At the r2SCAN level, a symmetric Σ9 (221)[11̄0] tilt boundary with S-for-Al substitution in NiAl (CsCl prototype) (solute coverage 1.35 atoms/nm²) (remark: not checked against measurements; a lower structure may exist) shows an E_seg at the most stable site vs. the same site type in bulk NiAl (negative if bound) of -1.67 eV.